First-principles data

A surface Mo atom (bonded to H, O and 10 Mo, and to O of the adsorbate; 1.1 Å below the adsorbate-free surface's top heavy atom) beside reacted acetylacetone (enol) (split into C5H7O2 (on Mo) and H (on Mo)) on O-covered Mo(110) (0.50 ML, threefold sites, 2×1) (surface coverage 0.89 nm⁻²) was studied in RPBE ΔSCF on r2SCAN+rVV10 geometries (remark: its lab check passed, but had no case like this; other products may be lower), where its Fermi-referenced Mo 3d5/2 XPS binding energy calibrated to a single measured peak equals 228.22 eV and its Mo 3d5/2 relative binding energy (substrate line set to zero) equals 0.32 eV.